Q: What does LDA give for the (11-20) surface of HgZnSeTe (P3m1) (4.3 Å film)?
A: The IP is 5.73 eV.

Q: What does WC give for the 2H-metallic silver(0001) surface (12.1 Å film) (remark: doubtful: it includes the strain energy of another functional's geometry)?
A: The surface energy is 1.01 J m-2.
In the lab, Ag (Fm-3m) shows a mean surface energy of 1.14 J/m² (crystal-vapour).